## InSn2Sb (012) surface (#59)
r2SCAN+rVV10 results
work function Φ: 4.1 eV